Crystal  Symmetry  Case  Method  Remark  Result
MoSSe  No. 8  (100) in-plane biaxial strain of +1.5%  GFN1-xTB (tight binding)  doubtful: it relaxed to a cell whose proportions differ from the given one's by over 8%  elastic strain energy 4.459 meV atom⁻¹; mean in-plane normal stress in the tension-positive convention 2.463 GPa
chalcopyrite ZnGeP2  No. 122  (001) in-plane biaxial strain of +2.4%  MACE-MPA-0 (machine-learned potential)  -  elastic strain energy 6.458 meV atom⁻¹; mean in-plane normal stress in the tension-positive convention 2.071 GPa
ScGa2AlN4  No. 65  (010) in-plane biaxial strain of +3%  DFT-r2SCAN  -  elastic strain energy 17.89 meV atom⁻¹; mean in-plane normal stress in the tension-positive convention 9.386 GPa
In2O3  No. 12  +3% [100] uniaxial strain, lateral dimensions fixed  PET-OMAD-S (machine-learned potential)  -  elastic strain energy 6.405 meV atom⁻¹; uniaxial stress (tension positive) 5.350 GPa
Ga2AlP2As  No. 8  +1.6% [100] uniaxial strain, lateral dimensions fixed  PET-OMAD-S (machine-learned potential)  -  elastic strain energy 2.269 meV atom⁻¹; uniaxial stress (tension positive) 2.148 GPa
33R-SiC  -  (11-20) in-plane biaxial strain of -1%  Tersoff (force field)  -  elastic strain energy 3.540 meV atom⁻¹; mean in-plane normal stress in the tension-positive convention -5.889 GPa
Ba2LaRuO6  P-1  +0.5% biaxial strain in the (100) plane  MACE-MPA-0+D3(BJ) (machine-learned potential)  not the ground state  elastic strain energy 0.430 meV atom⁻¹; mean in-plane normal stress in the tension-positive convention 0.868 GPa
RbMg4P2As  No. 123  +1.2% strain applied along the [100] axis  DFT-r2SCAN  -  elastic strain energy 0.991 meV atom⁻¹; uniaxial stress (tension positive) 1.052 GPa
cubic Laves phase ZrCo2  -  -1.6% strain applied along the [001] axis  EAM (force field)  -  elastic strain energy 1.509 meV atom⁻¹; uniaxial stress (tension positive) -2.168 GPa
ZrTiAg  No. 107  -2% strain applied along the [100] axis  EAM (force field)  -  elastic strain energy 1.672 meV atom⁻¹; uniaxial stress (tension positive) -1.489 GPa
BeCdGeS3O  No. 1  (010) in-plane biaxial strain of +1%  MACE-MPA-0 (machine-learned potential)  -  elastic strain energy 1.199 meV atom⁻¹; mean in-plane normal stress in the tension-positive convention 0.996 GPa
Si7C  No. 115  under biaxial strain of +1% in the (001) plane, other dimensions fixed  CHGNet 0.3.0 (machine-learned potential)  doubtful: it relaxed to a cell whose proportions differ from the given one's by over 8%  elastic strain energy 1.720 meV atom⁻¹; mean in-plane normal stress in the tension-positive convention 1.562 GPa
MnNi5  No. 65  +1.12% [100]/[010] shear strain  HISS  doubtful  elastic strain energy -27.64 meV atom⁻¹; tangential stress -1.434 GPa
zircon-type LuVO4  I41/amd  +1% uniaxial strain along [110]  PET-MAD-S 1.6 (machine-learned potential)  -  elastic strain energy 0.289 meV atom⁻¹; uniaxial stress (tension positive) 0.716 GPa
InN  No. 216  (001) in-plane biaxial strain of +2.4%  PET-OMAD-S+D3(BJ) (machine-learned potential)  -  elastic strain energy 6.697 meV atom⁻¹; mean in-plane normal stress in the tension-positive convention 2.802 GPa
InAl2P2As  No. 156  under biaxial strain of +4.5% in the (10-10) plane, other dimensions fixed  DFT-r2SCAN  -  elastic strain energy 49.48 meV atom⁻¹; mean in-plane normal stress in the tension-positive convention 6.992 GPa